Computed values

r2SCAN on r2SCAN+rVV10 geometries predicts that a surface Cu atom (bonded to 9 Cu, and to N of the adsorbate; 0.3 Å above the adsorbate-free surface's top heavy atom; Cu-Cu 2.53 to 2.67 Å, Cu-adsorbate N 2.10 Å; one of 2 alike) beside intact adsorbed W(NtBu)2(NMe2)2 on bare (111)-oriented copper surface (adsorbed at a surface density of 0.67 × 10¹⁴ per cm²) has a net Bader charge of the copper atom in the ground state of 0.09 e and a final-state Bader charge of Cu, including the core-hole charge of 0.58 e.